Simulation summary

compound	method	remark	adsorption energy of the adatom attached to the step from the lower terrace, free-atom reference (negative = bound) [eV]
a single Ir adatom at a B step (with a triangular microfacet) of Cu(111)	RPBE	the same calculation in r2SCAN+rVV10 missed its lab check on metal adatoms; the adatom is metastable, as it's lower once it enters or rearranges the surface	-4.716